transition-state theory on r2SCAN+rVV10 run on a single Co adatom on Mo(110) with Au in a quarter of its top layer (remark: not checked against measurements; functionals disagree on its spin; the added element's arrangement is assumed) finished: rate per path of hopping in the easiest direction (25 °C) = 0.12 s⁻¹, rate per path of hopping in the easiest direction (100 °C) = 60 s⁻¹, rate per path of hopping in the easiest direction (250 °C) = 70000 s⁻¹, rate per path of hopping in the easiest direction (400 °C) = 3.5e+06 s⁻¹
rev-vdW-DF2 run on elementary step SiH2Cl2* → SiH2Cl* + Cl* on CoSi(100) (Co/Si termination) precovered with 1.9 cyclopentadienyl (Cp) per nm², supercell area of 1.56 nm² (remark: this method missed its lab check on clean surfaces' barriers; the barrier may be too high, as the path starts above the reactants' lowest state) finished: activation barrier from the adsorbed reactant = 0.50 eV, reverse activation barrier from the separately adsorbed products = 0.57 eV, energy of the transition state relative to the gas-phase reactant = -1.38 eV
HSE06//r2SCAN+rVV10 run on fluorinated bixbyite Y2O3(111), with 3.1 bridging F per nm², after adsorbing 0.5 HF per nm², removal of one surface atom as YF3(g), 1.94 nm² cell (remark: not checked against measurements; an upper bound) finished: removal energy (at the easiest site found, with any ligands taken from the surface) = 7.33 eV
DFT (PBEsol) run on a single Si adatom on Al(100) (remark: the same calculation in r2SCAN+rVV10 missed its lab check on barriers) finished: hopping diffusion barrier in the easiest direction = 0.917 eV
PBEsol ΔSCF on r2SCAN+rVV10 geometries run on hydroxylated α-Al2O3(0001), with 15.3 bridging OH per nm², Al atom (in C4H13AlNO; bonded to H, O and N, and to 3 O of the surface) of the adsorbed product of the step O-AlH2(NEtMe2)* + H2O → O-AlH(OH)(NEtMe2)* + H2 (earlier: AlH3(NEtMe2) binds at O-H and loses H as H2), coverage 0.73 per nm² (remark: not checked against measurements; the product may have lower forms) finished: core-level Al 2p3/2 binding-energy shift (relative to Al bonded to 3 H and N in gaseous AlH3(NEtMe2)) = -1.18 eV
RPBE on r2SCAN geometries run on substitutional Sb on the Zr site in amorphous Cu50Zr50, average over sites (remark: not checked against measurements; a learned potential made the glass; only 1 site gave a value; sites were chosen for an easy hop of the host's atom) finished: binding energy to a neighbouring Zr vacancy (positive if they attract) = 0.10 eV, barrier to hop into a neighbouring Zr vacancy = 0.46 eV
r2SCAN+rVV10 run on a single Mg adatom at an A step (with a square microfacet) of Pt(111) (remark: the slab's magnetism may be an artefact) finished: energy at the step's foot relative to the terrace = -0.960 eV
r2SCAN+rVV10 run on AlN, layered hexagonal, buckling suppressed by constraint, cation-site dopants Sr (12.5%) and Hf (12.5%), σ = 0, single SQS configuration, Al36Sr6Hf6N48 (remark: not checked against measurements) finished: energy relative to the wurtzite phase = 205.6 meV per formula unit
harmonic transition-state theory on RPBE//rev-vdW-DF2 run on *RuH2(PF3) → *RuH(PF3) + *H on the Al/Ru-terminated RuAl(110) facet (remark: a ligand is bound by another atom than usual) finished: log10 of the forward rate constant in s⁻¹ (200 °C) = 12.6, log10 of the forward rate constant in s⁻¹ (300 °C) = 12.8, log10 of the forward rate constant in s⁻¹ (400 °C) = 12.9, log10 of the backward rate constant in s⁻¹ (300 °C, per site at unit coverages) = 9.8
r2SCAN on r2SCAN+rVV10 geometries run on free-standing HfO2 slab (parent phase: antipolar orthorhombic Pbca, orientation: (100), cation layers: 6), Miller indices referred to a 10.0 × 5.2 × 5.0 Å cell, 1 HCl adsorbed per 26 Å² surface cell on each side (remark: not checked against measurements; the bare film is only metastable) finished: energy change from the bare film (per HCl taken up, negative if favorable) = -2.059 eV
HISS run on an O vacancy with added N near the interface of monoclinic HfO2(001) on amorphous SiO2, 1.5 Å into the monoclinic HfO2 from interface 1 (remark: one site in one model; the same calculation in HSE06 missed its lab check) finished: transition level above valence band of monoclinic HfO2 (+2/0) = 2.52 eV, transition level above valence band of monoclinic HfO2 (0/-1) = 2.93 eV
DD-r2SCAN run on α-gallium(III) nitride, Ge_Ga–F_N, N↑ − N↓ equivalent to 1 μB at q = +2 and 0 μB at q = +1 (remark: one charge is never the lowest (negative U); the pair isn't bound at some charges) finished: mass-weighted displacement ΔQ between the charge states (+2/+1) = 2.69 amu^½ Å, largest displacement of an atom between the charge states (+2/+1) = 0.33 Å